First-principles data

| Crystal | Space group | Case | Method | Result |
|---|---|---|---|---|
| orthorhombic TaNbMoP3 | Amm2, orthorhombic | - | r²SCAN | near-Fermi-level density of states (DOS, window half-width ≈ 0.4 eV) 0.289 states/eV per atom |
| tetragonal V2Rh9Al | P4/mmm, tetragonal | - | DFT-LDA | near-Fermi-level density of states (DOS, window half-width ≈ 0.4 eV) 0.842 states/eV per atom |
| Heusler TiCu2Al | - | vanadium at the Ti position, x_V = 25% | HSE | near-Fermi-level density of states (DOS, window half-width ≈ 0.4 eV) 0.285 states/eV per atom; spin polarisation near the Fermi level 12.84 %; maximum local spin moment 2.587 Bohr magnetons |
| tetragonal SrPtCuAs2 | P4/nmm, tetragonal | - | GGA-PBEsol | near-Fermi-level density of states (DOS, window half-width ≈ 0.4 eV) 0.275 states/eV per atom |